DFT results

Compound & System & Method & Remark & lg of the substrate-to-substrate uptake rate ratio, Ru(0001) divided by SiO$_{2}$, T = 150 °C & lg of the substrate-to-substrate uptake rate ratio, Ru(0001) divided by SiO$_{2}$, T = 250 °C \\
\hline
bare Ru(0001) versus amorphous SiO2 with 4.1 OH per nm² & initial uptake of bis(ethylcyclopentadienyl)ruthenium after the inhibitor hexamethyldisilazane (100 Pa; a full layer wherever it stays), precursor at 10 Pa & transition-state theory on rev-vdW-DF2//r2SCAN+rVV10 (no better than guessing on published processes) & this method missed its lab check on sticking probabilities; first steps on ideal surfaces, not a film's selectivity; one patch of a glass that a learned potential made; the reference surface relaxed to a lower form; the slab has a lower form; this approach missed its lab check on selectivity; uptake on Ru(0001) is rough; uptake on SiO2 is rough & 43.9 & 35.8 \\